Calculated properties

## MgBe2Cl6 (C2, no. 5)
r²SCAN+rVV10 results
min. optical phonon freq.: 57 cm^-1
frequency of the highest optical mode at the Γ point (LO–TO splitting included): 631 cm^-1
total hyperbolic bandwidth: 228 cm^-1
ω_min of the polar optical modes: 276 cm^-1

## TlInSe2 (thallium indium diselenide) (P2/m, no. 10)
r²SCAN+rVV10 results
min. optical phonon freq.: 20 cm^-1
frequency of the highest optical mode at the Γ point (LO–TO splitting included): 195 cm^-1

## K3YF6 (potassium hexafluoroyttrate) (Fm-3m, no. 225)
DFT (r2SCAN) results
min. optical phonon freq.: -112 cm^-1

## wolframite-type scandium niobate
r²SCAN+rVV10 results
min. optical phonon freq.: 142 cm^-1
frequency of the highest optical mode at the Γ point (LO–TO splitting included): 858 cm^-1

## RbPdPS4 (I4/mcm, no. 140)
r²SCAN+rVV10 results
min. optical phonon freq.: 13 cm^-1
frequency of the highest optical mode at the Γ point (LO–TO splitting included): 608 cm^-1

## Ba2SrBr6 (I4/mmm, no. 139)
r²SCAN+rVV10 results
min. optical phonon freq.: 36 cm^-1
highest vibrational frequency: 159 cm^-1

## NaBaP (P-62m, no. 189)
r²SCAN+rVV10 results
min. optical phonon freq.: 70 cm^-1
frequency of the highest optical mode at the Γ point (LO–TO splitting included): 263 cm^-1
ν(Na) for oscillation in unison with its own images: 162 cm^-1

## KSn2SbTe4 (R-3m)
r²SCAN+rVV10 results
min. optical phonon freq.: 39 cm^-1
frequency of the highest optical mode at the Γ point (LO–TO splitting included): 163 cm^-1